- H-transfer step from adsorbed SiH2F to the Mo(321) surface, SiH2F* → SiHF* + H*: rev-vdW-DF2 (remark: not checked against measurements) reaction energy (each species adsorbed separately) -0.36 eV
- acetylacetonate transfer from adsorbed Al(acac) to the Rh(111) surface to leave a bare Al adatom, acac: acetylacetonate: RPBE//rev-vdW-DF2 (remark: this method puts whole depositions too far uphill) reaction energy (each species adsorbed separately) 2.32 eV